According to MS-PBEl, Pd2GeS6 (C2/m) has a calculated band gap of 0.72 eV.
According to PET-MAD-S 1.6 (machine-learned potential), Zn2Pt3Hf (P4/mmm) (remark: doubtful: it relaxed to a cell whose proportions differ from the given one's by over 8%) has a lowest optical phonon at the zone centre (negative if imaginary) of 66.42 cm⁻¹.
According to HSE03, LiZrCoSi (P-43m) has a calculated band gap of 0.00 eV.
According to TASK, WGeO4 (Pnna) has a mean electron mass of 1.88 electron masses.